Computed values

| compound | space group | case | functional | remark | result |
|---|---|---|---|---|---|
| cubic SrTiO₃ | Pm3̄m, #221 | +1.5% biaxial strain in the (001) plane | rigid-ion Morse (force field) | - | energy relative to the unstrained structure 4.145 meV atom⁻¹; average in-plane stress (tensile positive) 3.580 GPa |
| Ba₂TiPbO₆ | Amm2, #38 | +4.5% shear strain between [001] and [010] | MACE-MPA-0 (machine-learned potential) | - | energy relative to the unstrained structure 3.262 meV atom⁻¹; tangential stress 1.492 GPa |
| Mg₃Zn₃Al₄N₈ | C2, #5 | +1.5% uniaxial strain along [010] | r²SCAN | - | energy relative to the unstrained structure 1.498 meV atom⁻¹; uniaxial stress (tension positive) 2.896 GPa |
| Na₅AgF₆ | P2/m, #10 | +1.6% uniaxial strain along [100] | PET-MAD-S 1.6 (machine-learned potential) | - | energy relative to the unstrained structure 0.646 meV atom⁻¹; uniaxial stress (tension positive) 1.036 GPa |
| ordered AlSe₀.₅S₀.₅ | - | two-dimensional crystal, +2% biaxial strain in its plane | PBEsol | - | energy relative to the unstrained structure 6.850 meV atom⁻¹; average in-plane stress σ_2D (+ tensile, − compressive) 1.870 N/m |
| ScAl₃O₆ | P3̄m1, #164 | -2% biaxial strain in the (0001) plane | rigid-ion Morse (force field) | - | energy relative to the unstrained structure 10.51 meV atom⁻¹; average in-plane stress (tensile positive) -9.168 GPa |
| PbSiGe₂ | P3m1, #156 | +3.6% shear strain between [11-20] and [1-100] | r2SCAN+rVV10 | doubtful: it includes the strain energy of another functional's geometry | energy relative to the unstrained structure 3.598 meV atom⁻¹ |
| SiSn | F-43m | +2% uniaxial strain along [111] | PBE | - | energy relative to the unstrained structure 3.696 meV atom⁻¹; uniaxial stress (tension positive) 2.118 GPa |
| Mn₄NiZn₅ | Cmmm, #65 | +3% biaxial strain in the (001) plane | PBEsol | doubtful | energy relative to the unstrained structure 2.368 meV atom⁻¹ |
| MgInAlO4 | R3m | +0.8% biaxial strain in the (0001) plane | PBEsol | - | energy relative to the unstrained structure 1.136 meV atom⁻¹; average in-plane stress (tensile positive) 2.232 GPa |
| BiSb₃Se₃Te₃ | R3m, #160 | +2.4% biaxial strain in the (001) plane, other dimensions held | MACE-MPA-0+D3(BJ) (machine-learned potential) | - | energy relative to the unstrained structure 9.310 meV atom⁻¹; average in-plane stress (tensile positive) 2.012 GPa |
| Mg₂Cd₃SeTe₄ | Cm, #8 | -1.5% uniaxial strain along [010] | PET-OMat-S (machine-learned potential) | - | energy relative to the unstrained structure 0.970 meV atom⁻¹; uniaxial stress (tension positive) -0.598 GPa |
| HfTiO4 | P21/m | +3.6% uniaxial strain along [010] | SevenNet-l3i5+D3(BJ) (machine-learned potential) | - | energy relative to the unstrained structure 6.143 meV atom⁻¹; uniaxial stress (tension positive) 4.888 GPa |
| In3P2Sb | P3m1 | +1% biaxial strain in the (0001) plane | PBEsol | - | energy relative to the unstrained structure 1.613 meV atom⁻¹; average in-plane stress (tensile positive) 1.119 GPa |
| BiSb₃Se₄Te₂ | Pm, #6 | +1.5% biaxial strain in the (001) plane | MACE-MPA-0+D3(BJ) (machine-learned potential) | - | energy relative to the unstrained structure 2.396 meV atom⁻¹; average in-plane stress (tensile positive) 0.890 GPa |
| FeCo₃S₈ | R3̄, #148 | +1% biaxial strain in the (0001) plane | PET-OMat-S (machine-learned potential) | - | energy relative to the unstrained structure 2.275 meV atom⁻¹; average in-plane stress (tensile positive) 2.625 GPa |